When an unsupported (100) nanosheet comprising 6 cationic layers of orthorhombic Pca21-HfO2 (polar axis c, 1×2 cell, bare, doped with 1 Al for Hf and 1 F for O per 51 Å² cell, dopants in the middle layers) is calculated with r2SCAN+rVV10 (remark: not checked against measurements; the doped film is only metastable), the mean effective coordination number (ECoN) of Al is 4.7, the average Al bond length is 1.841 Å, the average atoms-in-molecules (AIM) charge on aluminum is 2.51 e, the average cation coordination of F is 3, the average F bond length is 2.180 Å and the average atoms-in-molecules (AIM) charge on fluorine is -0.85 e.